{"compound": "HfNb3Zn4", "space_group": "I4/mmm", "method": "MACE-MPA-0 (machine-learned potential)", "lowest zone-center optical phonon frequency (negative if imaginary) [1/cm]": 39.78}
{"compound": "anhydrous copper nitroprusside (FeCuC5N6O)", "system": "ε_biax = +2.4% in the (001) plane", "method": "DSH", "net spin moment [μB/atom]": 0.07}
{"compound": "ordered Mg0.25Cd0.75Se", "space_group": "R3m", "method": "r2SCAN", "lowest zone-center optical phonon frequency (negative if imaginary) [1/cm]": 28.50, "average lattice thermal conductivity at room temperature [W m⁻¹ K⁻¹]": 6.197, "phonon thermal conductivity κph in the plane normal to c at room temperature [W m⁻¹ K⁻¹]": 6.912, "mean phonon thermal conductivity κph at room temperature, excluding phonon-isotope scattering [W m⁻¹ K⁻¹]": 6.366}
{"compound": "SrIrCuZn", "space_group": "R3m", "system": "uniaxial strain ε = -1% along [1-100]", "method": "r2SCAN", "lattice parameter a [Å]": 4.293, "length of lattice vector c [Å]": 15.77, "D_calc [g/cm³]": 8.031, "mean distance to the closest neighbouring atom [Å]": 2.594, "minimum distance from Sr to its nearest neighbors [Å]": 2.903, "longest Sr bond length in the first coordination shell [Å]": 3.750}
{"compound": "Cs3LiBr4", "space_group": "Pm-3m", "method": "PBEsol", "D_calc [g/cm³]": 3.527, "mean distance to the closest neighbouring atom [Å]": 3.495, "lattice parameter a [Å]": 6.990, "average distance d_avg from Li to the 6 nearest atoms [Å]": 3.495, "average distance d_avg from Cs to the 6 nearest atoms [Å]": 3.495}
{"compound": "Y2NiCu", "space_group": "Amm2", "method": "MACE-MPA-0 (machine-learned potential)", "polycrystalline shear modulus in the Voigt-Reuss-Hill approximation [GPa]": 25.66, "Young's modulus (Voigt–Reuss–Hill average) [GPa]": 68.41, "Poisson's ratio (Voigt–Reuss–Hill average)": 0.333, "polycrystalline P-wave velocity [km/s]": 4.160, "polycrystalline shear wave velocity [km/s]": 2.082, "Debye temperature from elastic constants [K]": 251.8}
{"compound": "ordered Hf0.75Ti0.25C", "space_group": "Cmmm", "method": "MACE-MPA-0 (machine-learned potential)", "E_form [eV atom⁻¹]": -0.96}
{"compound": "Mg2SnGeO6", "space_group": "C2/m", "method": "SevenNet-l3i5 (machine-learned potential)", "volume per atom [A^3/atom]": 10.4}